First-principles data

Ti2NbSi2C5 [P3m1], neutral antisite C on the Si sublattice (C_{Si}) (site 1 of 2), 30-site supercell, all Δμ = 0 relative to the elemental phases / vdW-DF2 (remark: doubtful: it includes the strain energy of another functional's geometry) / ΔEf: 3.05 eV
AuMgKSe2 [P2/c], neutral Mg vacancy (V_{Mg}), 30-site supercell, all Δμ = 0 relative to the elemental phases / r2SCAN+D3(BJ) / ΔEf: 4.14 eV
SrRhF6 [R-3m], neutral H interstitial, 24-atom cell, from the pure elements / r2SCAN meta-GGA (remark: doubtful: the reference from which the result counts may be unsound) / ΔEf: -0.70 eV
IrCo6Pt [P-6m2], neutral N interstitial, 24-atom cell, from the pure elements / GGA-PBEsol / ΔEf: 0.32 eV